Computed values

When orthorhombic Mg2Zn2STe3 (Pmm2) is calculated with SCAN, the mean electron mass is 0.18 electron masses.

We ran HISS on triclinic WSCl4 (P-1) (under 2 GPa) and found that its calculated smallest direct gap is 3.038 eV.

When monoclinic Fe5Ga (C2/m) is calculated with PBEsol, the density of states within about 0.2 eV of the Fermi level is 0.673 states/eV per atom, the spin polarisation near the Fermi level is 6.06 %, the shear modulus (Hill average) is 87.47 GPa, the Young's modulus (Hill average) is 228.2 GPa, the largest spin moment on one atom is 2.284 μB and the Poisson's ratio (Hill average) is 0.304.

We ran r²SCAN on GdSiO (C2/m) (+2% uniaxial strain along [11-20], other dimensions held) and found that its highest zone-centre vibration of the computed cell is 486.9 cm⁻¹, its largest spin moment on one atom is 6.910 μB, its energy relative to the unstrained cell is 4.462 meV/atom and its uniaxial stress, positive in tension is 3.950 GPa.

We ran HSE06 on monoclinic Fr4AgAu3S4 (C2/m) (remark: doubtful: it includes the strain energy of another functional's geometry) and found that its energy of mixing from FrAgS and FrAuS in the Cmcm structure is -0.639 meV/atom.

We ran PBEsol on rhombohedral TiSn3S8 (R-3m) and found that its hole mass (harmonic mean over directions) is 0.810 m_e, its shear modulus (Hill average) is 25.44 GPa, its Young's modulus (Hill average) is 63.25 GPa, its elastic constant C11 is 75.33 GPa and its elastic constant C12 is 22.76 GPa.

When Cs6OTe2 (P-3m1) is calculated with SevenNet-l3i5 (machine-learned potential), the volume is 43.8 Å³ per atom.

When InGaB2P3Sb (Cm) is calculated with optB88-vdW (remark: doubtful: it includes the strain energy of another functional's geometry), the energy of formation is 0.02 eV per atom.

When Y2Ru3Pt (R-3m) is calculated with r²SCAN, the energy of formation is -0.58 eV per atom.

When orthorhombic NbRuIrCu (Pmmm) is calculated with PBEsol, the volume is 14.0 Å³ per atom.

We ran HSE06 on monoclinic Rb2PbCd2Te4 (C2/m) and found that its calculated smallest direct gap is 2.065 eV.

We ran PET-OMAD-S (machine-learned potential) on Zn2ZrN2 (P-3m1) (remark: without LO-TO splitting) and found that its top optical phonon is 543 cm⁻¹.

When monoclinic InAlTe3 (C2/m) is calculated with LDA, the volume is 31.0 Å³ per atom.

We ran r²SCAN on tetragonal BaZn2SiSn (I4mm) and found that its volume is 23.1 Å³ per atom.

We ran PET-OMAD-S (machine-learned potential) on rhombohedral MgZn4S3Se2 (R3m) and found that its energy of formation is -0.85 eV per atom.

We ran PBEsol+DMFT on TiCo2Pt (P4/mmm) (-2.25% biaxial strain in the (001) plane, other dimensions held) and found that its calculated band gap is 0.00 eV.

When cubic W3V (Fm-3m) is calculated with HISS, the volume is 15.0 Å³ per atom.

When rhombohedral Mg2Cd3S3Se2 (R3m) is calculated with r²SCAN, the volume is 25.7 Å³ per atom.

When tetragonal Si2CGe (I-42d) is calculated with r2SCAN0, the calculated smallest direct gap is 1.942 eV.

When tetragonal Sr2SSe (P4/mmm) (biaxially strained by -2.25% in the (110) plane, cell otherwise fixed) is calculated with optB86b-vdW, the energy relative to the unstrained cell is 13.34 meV/atom and the mean in-plane stress, positive in tension is -3.422 GPa.

We ran r²SCAN on Ca4AsP11 (P1) (+1% biaxial strain in the (100) plane) and found that its lowest optical phonon at the zone centre (negative if imaginary) is 57.59 cm⁻¹, its mean electronic relative permittivity is 9.174 and its long-wavelength refractive index (mean over directions) is 3.029.

When Cu4Zn2Sn2Se7S (P1) is calculated with r²SCAN, the longest distance from Zn to its first shell of neighbours is 2.490 Å.

When monoclinic Mo3S3SeTe2 (Cm) is calculated with r²SCAN, the hole mass (harmonic mean over directions) is 0.987 m_e.

We ran rVV10 on RuNiMgGa (F-43m) and found that its bulk modulus is 141 GPa.